DFT results

At the HSE06 level, Cu on Ga's site in beta-Ga2O3 in C2/m (in its lowest form at each charge) (remark: the supercell may bias an open shell's anisotropy; not checked against measurements) shows a slope of the formation energy with tensile biaxial strain in the (001) plane (charge -1, Fermi level at the valence band top) of -54 meV/% and a slope of the formation energy with tensile strain under uniaxial stress along [100] (charge -1, Fermi level at the valence band top) of 12 meV/%. At the rev-vdW-DF2//r2SCAN+rVV10 level, F2 on amorphous Al2O3 (7.2 F per nm²) (non-dissociative adsorption, θ = 0.90 nm⁻²) (remark: not checked against measurements; one small patch, and a learned potential made the glass; the surface is metastable, as it has a lower form; at best metastable, as a reacted form is lower in r2SCAN+rVV10) shows an adsorption energy (negative if bound) of -0.32 eV. At the r2SCAN+rVV10 level, a surface Ru atom (bonded to 9 Ru, and to Cl of the adsorbate; level with the adsorbate-free surface's top heavy atom; one of 6 alike) beside reacted GaCl3 (split into ClGa (on Ru) and 2 × Cl (on Ru)) on clean Ru(0001) (coverage = 0.99/nm2) (remark: other products may be lower) shows a shortest bond length Ru-Ru of 2.58 Å, a longest bond length Ru-Ru of 2.73 Å and a bond length Ru-Cl (to the adsorbate) of 2.47 Å. At the PBEsol on r2SCAN+rVV10 geometries level, wurtzite AlN with O replacing N at the 180° domain wall on (11-20) (armchair inversion domain boundary, defect charge state +1, one defect per 107 Å² of wall area, wall kept planar as it moves) (remark: not checked against measurements; uncorrected for its images' field, which can attract the wall) shows a barrier for the wall to step through the defect (easier direction) of 1.799 eV, a barrier for the wall to step through the defect (harder direction) of 1.799 eV, a highest overall climb for the wall to pass the defect (easier direction) of 1.982 eV and a highest overall climb for the wall to pass the defect (harder direction) of 1.982 eV.